Calculated properties

- LiHS in Cmc21: r²SCAN magnetization M 0.00 μB/atom
- monoclinic LiV4O8 in C2/m: r2SCAN+U (remark: the magnetic order is undecided) magnetization M 0.00 μB/atom
- Ni3Sc2O6 in C2/m: r2SCAN+U magnetization M 0.00 μB/atom
- tetragonal Zr2Rh2Sn in P4/mbm: r²SCAN magnetization M 0.00 μB/atom
- 1T-manganese disulfide: r²SCAN (remark: the magnetic order is undecided) magnetization M 1.00 μB/atom
- orthorhombic CaH2B2O5 in Pmn2_1: r2SCAN+rVV10 magnetization M 0.00 μB/atom
- orthorhombic lithium nitridoferrate(II) in Immm: r²SCAN magnetization M 0.36 μB/atom
- orthorhombic vanadium oxyhydroxide in Cmc2_1: r2SCAN+U+rVV10 magnetization M 0.00 μB/atom
- PdTe2I6 in P-1: r2SCAN+rVV10 magnetization M 0.00 μB/atom
- orthorhombic Rb2MgVF6 in Pmma: r²SCAN magnetization M 0.00 μB/atom
- hexagonal NdCo4B in P6/mmm: r²SCAN (remark: 4f moments left out; the magnetic order is undecided) magnetization M 0.73 μB/atom; vs experiment: saturation moment per atom = 0.967 μB
- monoclinic CsAlTiO4 in C2/m: GGA-PBEsol magnetization M 0.00 μB/atom